First-principles data

* interface of In0.3125Al0.6875As0.25Sb0.75 with InAs0.4375P0.25Sb0.3125, (001) orientation, at the in-plane lattice constant of GaSb: HSE06 + SOC (remark: the electron barrier from the first layer into the second and hole barrier from the first layer into the second missed their lab checks) computed band gap of the second layer 0.230 eV